Calculated properties

At the DFT-r2SCAN level, Ra₂N₂(CN₂) in C2/m, monoclinic shows a mean atomic volume of 21.2 A^3/atom.
At the DFT-PBE level, BaAs in Pnma, orthorhombic shows a mean atomic volume of 33.9 A^3/atom.